compound, space group, system, method, remark, result
the reaction SiICH3* → SiCH3* + I* on Si-terminated hexagonal MoSi2(10-11), -, -, harmonic transition-state theory on rev-vdW-DF2, this method missed its lab check on barriers; the surface itself rearranges, "log10 of the reverse rate constant in s⁻¹ at 300 °C, per site at unit coverages 4.9"
amorphous TiO2 surface bearing 4.1 OH groups per nm², -, "tetrakis(dimethylamido)titanium adsorbed, 1.46 nm² cell", r2SCAN+rVV10, not checked against measurements; one patch of a glass that a learned potential made, E_ads of the molecule (negative = bound) -1.97 eV
β-Ga2O3, C2/m, "N on O's site, charge +2, at a 3-fold site of O, C1 symmetry, local vibrational mode: the only one, mainly a stretch of O-N", PBEsol at r2SCAN's lattice, "its lab check passed, but had no case like this", harmonic wavenumber ν̃ 1105 1/cm
4H-SiC(000-1) that is otherwise covered with H, -, "reaction Cl* + H* → HCl(g) (recombinative desorption) at two neighbouring top atoms (C-Cl and C-H), 0.98 nm² cell", rev-vdW-DF2//r2SCAN+rVV10, not checked against measurements; its electronic state is in doubt, energy of reaction to the adsorbed products (desorption not included) 3.43 eV; desorption energy of the gaseous product 0.18 eV
"CO adsorbate on NH2/NH-terminated β-Si3N4(0001) (6.0 NH2 nm⁻², 6.0 NH nm⁻²)", -, "coverage 0.67 per nm², intact", rev-vdW-DF2//r2SCAN+rVV10, "not checked against measurements; at best metastable, as a reacted form is lower in r2SCAN+rVV10", adsorption energy (negative if bound) -0.14 eV
AlO3Sm perovskite, -, -, DD-PBE0 on r2SCAN+rVV10 geometries, 4f levels left out, calculated bandgap energy 6.50 eV
a-InGaZnO (In:Ga:Zn = 3:1:2), -, "O atom (bonded to 3 In and 1 Zn at 2.00 to 2.38 Å), defect-free, quenched sample 3", r2SCAN with semicore states, such values missed their lab check; a learned potential made the glass, C_Q(¹⁷O) -2.71 MHz
gas-phase reaction MoOCl4 + Si(OH)2(OSiH3)2 → Mo(OSi(OH)(OSiH3)2)(OH)Cl4, -, second reactant: a molecular model of a geminal silanol; surface modeled: silica, ωB97X-D3(BJ) (ωB97X-V for some structures), -, S(TS) − S(separated reactants) at 298 K and 1 bar on the singlet spin surface -195.7 J/(mol K); zero-point energy correction to the activation enthalpy from separated reactants (singlet pathway) -6.3 kJ/mol
Ta on the Al site at the (101)[010] symmetric tilt grain boundary in θ-CuAl2, -, one solute atom per 0.92 nm², GGA-PBEsol, not checked against measurements; a lower structure of the clean boundary exists, "change in Griffith work of interfacial separation per solute atom (Rice-Wang, negative if embrittling), solute at the energetically preferred site on either fracture surface 0.23 eV"
Ga dangling bond back-bonded to three N atoms near the HfO2/GaN(0001) interface, -, "0.7 Å into the GaN from interface 1, the Ga face, (0001), of GaN against HfO2", HSE06, one site in one model; this method failed its lab check on Si and SiC, effective correlation energy U_eff at charge state 0 0.42 eV
underdense amorphous InGaZnO4 of density 5.24 g/cm³, -, "Ga atom (neighbours O at 1.80, 1.84, 1.86 and 1.88 Å; nearest metal Zn at 3.15 Å; 2.41 Å from the defect) at interstitial H (charge +1; as a hydroxyl; nearest metals Ga at 2.4 Å, In at 2.6 Å, Zn at 3.2 Å, Zn at 3.4 Å and Ga at 3.8 Å)", r²SCAN, "not checked against measurements; a learned potential made the glass; the structure isn't a minimum in HSE06; without the cell's charged background, about 0.2 eV higher per unit of positive charge; with the core hole its sign may differ", initial-state Ga 1s core-level binding energy shift relative to the Ga average in the defect-free film 0.25 eV; initial-state Ga 1s core-level binding energy shift relative to the same atom in the defect-free structure 0.39 eV
the gas-phase reaction TaEt5 → TaHEt4 + C2H4, -, -, r2SCAN-D4//ωB97M-V, not checked against measurements; the saddle lies below the separated products, "ΔH^‡(298 K), single step 98.9 kJ/mol"
"Ge(100)-(2×1) with two H per dimer, one on each dimer atom", -, "reaction Ge-H* + SiH2Cl2 → Ge-Cl* + SiH3Cl, 1.28 nm² cell, gas at 10 Pa", transition-state theory on HSE06-D3(BJ)//r2SCAN+rVV10, r2SCAN+rVV10 missed its lab check on sticking probabilities, "log10 of the net rate per site in s⁻¹ at 150 °C, ignoring competing reactions -10.9; log10 of the net rate per site in s⁻¹ at 250 °C, ignoring competing reactions -8.7; log10 of the net rate per site in s⁻¹ at 350 °C, ignoring competing reactions -7.2; log10 of the net rate per site in s⁻¹ at 450 °C, ignoring competing reactions -6.0"
amorphous Si40O40N18C10H14 cell representing SiOCN with 11 at.% H, -, "one Ar atom, at one cell's lowest site, centred 2.91 Å from the nearest atom of the undisturbed glass, closest contact Ar to H 2.90 Å, at rest", r2SCAN+rVV10, the glass is a bond-switching model, net charge on the Ar atom by Bader partitioning -0.01 e; largest single-atom displacement of the glass network 0.03 Å; host strain energy 0.00 eV
AsGa, -, "(Si_Ga + V_As) complex, charge 0", r²SCAN, "such values missed their lab check, which had only other elements; one k-point can split like atoms by about 0.3 eV", "initial-state Ga 2p BE shift vs. pristine bulk (one atom, 5.8 Å from defect center) -0.19 eV"
m-HfO2(-111) fluorinated to 18.3 F per nm², -, "reaction Hf* + F* + Si(CH3)3(OCH3)(g) → Hf(OCH3)* + SiF(CH3)3(g) at a top Hf atom (originally bonded to already come out onto the surface, 6.3 Å from its site, and has 6 F), in a rebuilt form of the surface, 1.31 nm² cell", r2SCAN+rVV10, "not checked against measurements; includes a rearrangement of the surface; the surface has many rebuilt forms, and lower ones may exist; the surface is metastable, as it has a lower form", reaction energy of ligand uptake -0.54 eV
clean Ru(0001) surface, -, "reaction Ru(EtCp)2 → C14H17Ru* + H* (by C-H scission; Ru(EtCp)2 = bis(ethylcyclopentadienyl)ruthenium) at a full inhibitor layer of methoxytrimethylsilane (bound by SiMe3(OMe) → SiC4H11O* + ½ H2; 2.5 per nm²), less one molecule per cell,, 1.57 nm² cell, gas at 10 Pa", transition-state theory on r2SCAN+rVV10, not checked against measurements; a higher saddle may lie on the way; with estimated vibrations, activation energy for reaction out of the adsorbed state from the Arrhenius equation at 250 °C 0.52 eV; log10 of the prefactor of the reaction from the adsorbed state in s⁻¹ at 250 °C 12.8; decadic logarithm of the rate coefficient in s⁻¹ for reaction out of the adsorbed state at 250 °C 7.8; log10 of the backward rate constant (s⁻¹) at 250 °C 5.9; log10 of the fraction of impinging molecules that react at 250 °C -0.9
cyclo[C(C)CHCHCHCH]_ads → cyclo[C(C)CCHCHCH]_ads + H_ads at the rhodium (111) surface, -, -, harmonic transition-state theory on r2SCAN+rVV10//rev-vdW-DF2, the same calculation in rev-vdW-DF2 missed its lab check on barriers; the slab's lower magnetic state isn't used, "log10 of the forward rate constant in s⁻¹ at 200 °C 2.4; log10 of the forward rate constant in s⁻¹ at 300 °C 4.4; log10 of the forward rate constant in s⁻¹ at 400 °C 5.8; log10 of the reverse rate constant in s⁻¹ at 300 °C, per site at unit coverages 8.2"
wurtzite ZnO with Mg on 16.7% of the cation sites, -, "(0001) film at -3% biaxial strain, one quasi-random Zn40Mg8O48 cell, uniform polarization reversal through the layered hexagonal structure", r2SCAN+rVV10, not checked against measurements, "polarisation switching barrier 379.3 meV per formula unit; relative energy of the reversed state (initial state = 0, dopants not redistributed) -0.1 meV per formula unit"
"AlCl3 adsorbed on Si(111), with one F on each top Si atom", -, "coverage 0.87 per nm², intact", r2SCAN+rVV10, "not checked against measurements; an idealized termination; counts from the monomer, though the vapour can be largely dimers", adsorption energy (negative if bound) -0.59 eV
MoO2I* → MoO2* + I* on Mo(321), -, -, rev-vdW-DF2, this method missed its lab check, reaction barrier measured from the adsorbed reactant 0.13 eV
CuAu-ordered GaAlAs2, P-4m2, "interstitial Cu, an ordered alloy, with the pure elements as reservoirs", HSE06, a lower state may be missing; not checked against measurements, "ΔHf (EF = E_VBM + Eg/2) 1.25 eV; q minimizing the formation energy E_f(q) at EF = Eg/2 above the VBM 1 e; defect formation energy ΔHD,q (q = +1, EF = EV) 0.32 eV; defect formation energy ΔHD,q (q = 0, EF = EV) 2.00 eV"
amorphous Ta2O5 surface bearing 4.7 OH groups per nm², -, "bis(tert-butylimido)bis(dimethylamido)molybdenum adsorbed, 1.27 nm² cell", transition-state theory on ωB97M-V//r2SCAN+rVV10, "not checked against measurements; a lower, reacted state exists; crowded by its periodic images; one patch of a glass that a learned potential made; the slab has a lower form", activation energy of non-dissociative desorption at 250 °C (Arrhenius) 1.91 eV; log10 of the rate constant for non-dissociative desorption in s⁻¹ at 150 °C -0.9; log10 of the rate constant for non-dissociative desorption in s⁻¹ at 250 °C 3.5; log10 of the rate constant for non-dissociative desorption in s⁻¹ at 350 °C 6.4; log10 of the rate constant for non-dissociative desorption in s⁻¹ at 450 °C 8.5
"post-reactive complex for Ga(CH3)3 + AlH3 → GaH(CH3)2 + AlH2(CH3) (ligand exchange, gas phase)", -, singlet, ωB97X-D3(BJ), -, distance between the Al and C atoms that become bonded in the reaction 1.95 Å; Mayer bond order of the Al–C bond formed in the reaction 1.09
non-crystalline Ga-Zn oxide with Ga and Zn in a 1:2 molar ratio, -, -, r²SCAN, a learned potential made the glass, share of linked metal-oxygen polyhedra that share a corner 89 %; share of linked metal-oxygen polyhedra that share an edge 11 %; share of linked metal-oxygen polyhedra that share a face 0 %
"cluster of 3 W atoms on pristine, unpassivated wurtzite ZnO(10-10)", -, "lowest form found, unreacted with the surface", r2SCAN+rVV10, this method missed its lab check; rests on an intact structure that is metastable against reacting with the surface, "energy released per atom when isolated adatoms aggregate into the cluster (positive if exothermic) 2.11 eV; single-atom removal energy, referenced to an isolated adatom on the surface 3.01 eV; energy per atom above the bulk-metal reference 3.51 eV; average energy per atom needed to remove all atoms of the cluster from the surface to vacuum as free atoms 4.85 eV"
Al/Sc-terminated Al3Sc(111) with one Al atom 2.5 Å below the surface replaced by Pd, -, -, BEEF-vdW on rescaled rev-vdW-DF2 geometries, the same calculation in rev-vdW-DF2 missed its lab check on pure metals, substitution energy of Pd for Al relative to bulk Pd and bulk Al -0.66 eV; segregation energy relative to the equivalent site 4.9 Å below the surface (negative if this site is favored) 0.17 eV
fcc Ir(110) with a thin melt-quenched TiN overlayer, -, "layer of 45 atoms per nm², mean of 2 samples, 125 Å² surface cell", r2SCAN + Boltzmann transport, "this method missed its lab check; a learned potential made the layer; so thin a layer can crystallize, which makes the result depend on the cell", "complement of the specularity parameter, 1 - p (0 for specular scattering) 0.658; one surface's contribution to (ρ − ρ0)d in a thick film, averaged over all current directions 4.59 μΩ cm nm; surface-scattering contribution to the resistivity–thickness product per surface, thick-film limit, current along [1-10] 3.66 μΩ cm nm; surface-scattering contribution to the resistivity–thickness product per surface, thick-film limit, current along [001] 5.52 μΩ cm nm"
Co(SiCl3)(CO)⁺ (isomerized) + CO + 2e⁻ channel in electron-impact ionization of gas-phase Co(SiCl3)(CO)2, -, -, ωB97M-V//ωB97X-D3(BJ), not checked against measurements; a ground state's spin is unsure, thermochemical threshold at 0 K 8.34 eV
Ir, Fm-3m, Cl on Ir's site, r2SCAN + defect scattering theory, -, "residual resistivity increase per at.% of defects, dilute limit 5.20 μΩ cm per at.%"
amorphous Al2O3 with 7.2 OH per nm², -, "reaction O-H* + MoF6 → O-MoF5* + HF at a full inhibitor layer of butylphosphonic acid (bound by BuPO3H2 + OH* → PC4H10O3* + H2O; 5.4 per nm²), less one molecule per cell,, 1.11 nm² cell", r2SCAN+rVV10, not checked against measurements; one patch of a glass that a learned potential made; the reference layer relaxed to a lower form; the slab has a lower form, "ETS − E(separated reactants) -0.02 eV; ETS − EIS, with the adsorbed state as initial state (IS) 0.95 eV; transition-state energy difference between the inhibited and uninhibited surfaces (inhibited − uninhibited, each at its best site) 1.23 eV; reaction energy with the products still adsorbed, referenced to the separated reactants -0.90 eV; E(separated products) − E(separated reactants) -0.49 eV"
hexagonal La2O3, P-3m1, "V_O, on the O site with 6 La neighbours at a mean 2.73 Å, net spin 0 μB at charge +2 and 1 μB at charge +1, in a metastable form at charge +2", r²SCAN, the host also self-traps holes; such values missed their lab check, "PL FWHM (0 K, hole capture, initial charge +1) 0.39 eV"